Computed values

Within r²SCAN, CsSc$_3$HfGeN$_3$ (Cmcm, no. 63) is found to have a bulk modulus K of 39 GPa.
Within HSE, Hg35CdO35(O3) (P1) is found to have a computed band gap in the presence of spin-orbit coupling of 2.30 eV and a ΔE vs. competing phases of 37 meV/atom.
Within r²SCAN, a Ba$_2$YCu$_4$O$_8$(061) slab (Cmmm, no. 65) is found to have an E$_{vac}$ − E$_F$ of 4.66 eV.
Within r²SCAN, Mg$_4$InGa$_7$Te$_{16}$ (P1, no. 1) is found to have a ρ of 4.94 g/cm^3 and an energy of cohesion of 2.93 eV per atom.
BiInF$_6$ (Pmc2$_1$, no. 26) was studied in r²SCAN+rVV10, where its ρ equals 7.35 g/cm^3, its ΔE vs. competing phases equals 25 meV/atom and its energy of cohesion equals 4.05 eV per atom.
Pt$_2$AsTe$_3$ (C2/m, no. 12) was studied in r²SCAN, where its rigidity modulus equals 26 GPa and its Young's modulus equals 66 GPa.
PdPtGaAl (P2$_1$, no. 4) was studied in r²SCAN, where its rigidity modulus equals 73 GPa and its Young's modulus equals 192 GPa.
Within vdW-DF-cx, WAsS (R$\bar{3}$m, no. 166) is found to have an E$_f$ of -0.37 eV per atom.